DFT results

monoclinic hafnium oxide, P_i, q = +3 | r²SCAN | dNN(P–O) 1.58 Å | spring constant for stretching between phosphorus and the closest oxygen atom 25.8 eV/Å² | distance from P to each of its 2nd to 3rd closest O neighbors 1.60 Å | k_stretch(P–O) for the 2nd–3rd closest O atoms to P 21.3 eV/Å² | dNN(P–Hf) 2.45 Å | spring constant for stretching between phosphorus and the closest hafnium atom 17.0 eV/Å²
SiH3N(CH3)2 adsorbed on the Si-terminated Mo3Si(110) surface pre-covered by 5.9 I nm⁻², in-plane cell area 1.35 nm² | RPBE//rev-vdW-DF2 (remark: a rough estimate, and no saddle; the path's top lies elsewhere) | energy barrier for the molecule to penetrate the adlayer, relative to the gas phase 2.33 eV
shorted FeCAP made of (001)-oriented Pca21 Hf0.5Zr0.5O2 and (111)-oriented, tantalum-terminated TaN electrodes, 8 cation planes thick, ordered alloy, rock-salt TaN strained to fit the film, abrupt single-domain model, polarization counted from cubic fluorite, with 1/2 O removed and 1/2 N added for each outermost cation at its top interface, polarized away from the top interface | spin-polarized r2SCAN+rVV10 on geometries relaxed without spin (remark: not checked against measurements; an electrode reconstructed; an electrode reconstructed in the reference capacitor; includes any change in the interface's reconstruction) | energy change from the stoichiometric interface (relative to O2 and N2 at 0 K, uncorrected) 0.95 eV per O replaced
SiO2(101) (α-cristobalite, 4.9 single silanols/nm²), reaction Zr-O-H* + InMe3 → Zr-O-InMe2* + CH4 (next cycle's ligand exchange; following O-H* + ZrCl4 → O-ZrCl3* + HCl and then O-ZrCl3* + H2O → O-ZrCl2(OH)* + HCl and then O-ZrCl2(OH)* + H2O → O-ZrCl(OH)2* + HCl and then O-ZrCl(OH)2* + H2O → O-Zr(OH)3* + HCl; the grafted Zr is bonded to one O and one OH of the surface), in-plane supercell area of 1.63 nm² | RPBE//r2SCAN+rVV10 (remark: not checked against measurements) | reactant adsorption energy (negative if bound) 0.17 eV